{"formula": "missing O atom near the interface of a SiO2 film on Si(110)", "case": "2.6 Å into the amorphous SiO2 from interface 1, total charge 0, reaction: Si-Si + a free H atom → Si• + H-Si, or a bridge of H", "xc": "HISS", "remark": "one path at one site in one model; not checked against measurements", "E_init relative to the isolated neutral site and a free H atom [eV]": 0.21, "transition-state energy with respect to the separated neutral site and free H atom [eV]": 2.00, "E_FS relative to neutral site + free H atom [eV]": -0.99}
{"formula": "oxygen vacancy near the a-SiO2/β-Ga2O3(-201) interface", "case": "5.1 Å into the amorphous SiO2 from interface 1, total charge 0, reaction: Si-Si + a free H atom → Si• + H-Si, or a bridge of H", "xc": "HISS", "remark": "one path at one site in one model; not checked against measurements", "E_init relative to the isolated neutral site and a free H atom [eV]": 0.17, "transition-state energy with respect to the separated neutral site and free H atom [eV]": 0.23, "E_FS relative to neutral site + free H atom [eV]": -1.16}